Computed values

With r2SCANh, we obtain for LiCa3NbN4 [Pnna] a volume per atom of 14.4 A^3/atom.